Simulation summary

Task: estimate the MS2 result for rhombohedral ordered Hf₀.₆Zr₀.₄N in R3̄m, #166 (at a pressure of 12 GPa).
Answer: N(E) within ~0.2 eV of E_F 0.309 states/eV per atom

Task: estimate the PBEsol result for tetragonal Cu₃Pd₃Sb₂ in I4̄m2, #119.
Answer: N(E) within ~0.2 eV of E_F 0.508 states/eV per atom

Q: What does PBE give for rhombohedral Al₂Cu₃Rh₃ in R3̄m, #166?
A: The N(E) within ~0.2 eV of E_F is 0.734 states/eV per atom.

Task: estimate the PBEsol result for Co3Sn2 in R-3m.
Answer: N(E) within ~0.2 eV of E_F 1.204 states/eV per atom, spin polarisation of the electronic states near the Fermi level -50.67 % and largest single-site spin moment (m_max) 0.451 Bohr magnetons

Q: What does r2SCAN give for Ti3NiPd2Ge3 in Amm2?
A: The N(E) within ~0.2 eV of E_F is 0.498 states/eV per atom.

Task: estimate the RPBE result for tetragonal NbO₄Ti in I4̄m2, #119.
Answer: N(E) within ~0.2 eV of E_F 0.543 states/eV per atom, spin polarisation of the electronic states near the Fermi level 69.98 % and largest single-site spin moment (m_max) 0.343 Bohr magnetons

Task: estimate the r2SCAN result for trigonal CMo₂N₂Nb in P3m1, #156.
Answer: N(E) within ~0.2 eV of E_F 0.322 states/eV per atom

Q: What does PBEsol give for rhombohedral HfN₅Ti₃V in R3m, #160?
A: The N(E) within ~0.2 eV of E_F is 0.486 states/eV per atom.

Task: estimate the RPBE result for monoclinic Mo₂N₄WZr in P2/m, #10 (uniaxial strain ∥ [010]: +3%).
Answer: N(E) within ~0.2 eV of E_F 0.462 states/eV per atom

Task: estimate the r2SCAN result for ThGeS in I4/mmm (remark: doubtful).
Answer: N(E) within ~0.2 eV of E_F 0.196 states/eV per atom

Q: What does r2SCAN+rVV10 give for cubic Ag₂CoPb in Fm3̄m, #225 (remark: not the ground state)?
A: The N(E) within ~0.2 eV of E_F is 0.288 states/eV per atom, the Fermi-surface average of v_F is 8.383 10⁵ m/s, the spin polarisation of the electronic states near the Fermi level is -16.84 % and the largest single-site spin moment (m_max) is 1.985 Bohr magnetons.

Task: estimate the PBEsol result for hexagonal FeHf₆STe in P6̄, #174.
Answer: N(E) within ~0.2 eV of E_F 0.681 states/eV per atom

Q: What does LDA give for triclinic AgF₆Si in P1̄, #2 (remark: doubtful: it relaxed to a cell whose proportions differ from the given one's by over 8%)?
A: The N(E) within ~0.2 eV of E_F is 1.042 states/eV per atom.

Q: What does LDA give for trigonal AlCNW in P3m1, #156?
A: The N(E) within ~0.2 eV of E_F is 0.242 states/eV per atom and the Fermi-surface average of v_F is 3.993 10⁵ m/s.

Q: What does PBEsol give for orthorhombic CrCuK₄S₄ in I222, #23 (+1% isotropic strain within the (001) plane)?
A: The N(E) within ~0.2 eV of E_F is 0.508 states/eV per atom, the spin polarisation of the electronic states near the Fermi level is 100 %, the largest single-site spin moment (m_max) is 2.595 Bohr magnetons, the energy relative to the unstrained structure is 0.572 meV/atom and the average in-plane stress (tensile positive) is 0.428 GPa.

Q: What does LDA give for VN in P63/mmc (-3% biaxial strain in the (0001) plane, other dimensions held)?
A: The N(E) within ~0.2 eV of E_F is 0.342 states/eV per atom, the Fermi-surface average of v_F is 3.210 10⁵ m/s, the energy relative to the unstrained structure is 40.30 meV/atom and the average in-plane stress (tensile positive) is -28.31 GPa.